DFT results

[PBE+D3(BJ)] trigonal InGa3Te4 [P3m1, trigonal], -1% (0001) biaxial strain: volume per atom = 30.7 Å³/atom
[SevenNet-0 (machine-learned potential)] orthorhombic SnGeO2Te2 [Cmmm, orthorhombic]: volume per atom = 21.4 Å³/atom
[PBEsol] ScInO3 [R3c]: volume per atom = 12.2 Å³/atom
[PBE] monoclinic PdNi3Ge4 [Pm, monoclinic], uniaxial strain ε = +1% along [010]: volume per atom = 14.5 Å³/atom